DFT results

NaCrF3 [Cmcm] was studied in r2SCAN (remark: doubtful: it includes the strain energy of another functional's geometry), where its energy of formation equals -2.76 eV/atom.
ilmenite-type MnGeO3 was studied in PBE, where its energy of formation equals -1.56 eV/atom.
Within optB88-vdW, W4STe7 [Cm] is found to have an energy of formation of -0.08 eV/atom.
Sr2ScTaO6 [R-3] was studied in r2SCAN (remark: doubtful: it includes the strain energy of another functional's geometry), where its energy of formation equals -3.50 eV/atom.
KScNb2O6 [Amm2] was studied in MACE-MPA-0 (machine-learned potential), where its energy of formation equals -2.64 eV/atom.
W2MoReTe8 [Pm] was studied in LDA (remark: doubtful: it includes the strain energy of another functional's geometry), where its energy of formation equals -0.13 eV/atom.
CdHgZnSe3 [Imm2] was studied in LAK (remark: doubtful: it includes the strain energy of another functional's geometry), where its energy of formation equals -0.56 eV/atom.
Within SCAN, Cu2ZnHfSe4 [I-42m] (remark: doubtful: it includes the strain energy of another functional's geometry) is found to have an energy of formation of -0.69 eV/atom.
V3Al2N [P4132] was studied in PET-OMat-S (machine-learned potential), where its energy of formation equals -0.64 eV/atom.
Within MACE-MPA-0 (machine-learned potential), TiNbNi4 [F-43m] is found to have an energy of formation of -0.25 eV/atom.
AlGa2N3 [Cc] was studied in SevenNet-l3i5 (machine-learned potential), where its energy of formation equals -0.82 eV/atom.
Within WC, ZrNb5N6 [Cmmm] is found to have an energy of formation of -1.51 eV/atom.
Pb2Sb2O5 [P-3m1] was studied in LDA (remark: doubtful: it includes the strain energy of another functional's geometry), where its energy of formation equals -1.09 eV/atom.
When SiO2 (alpha quartz, P3121) is measured, the formation enthalpy is -910.94 kJ/mol. Within AM05, SiO2 [I4_1/amd] is found to have an energy of formation of -2.66 eV/atom.
HfZrV2O8 [P422] was studied in PBE (remark: doubtful: it includes the strain energy of another functional's geometry), where its energy of formation equals -2.87 eV/atom.
Mn3Co3In2N2 [Pmmm] was studied in PBEsol, where its energy of formation equals -0.18 eV/atom.